Formula  Space group  Functional  Formation energy [eV atom⁻¹]
rhombohedral BaSrCuSi  #160  r2SCAN  -0.33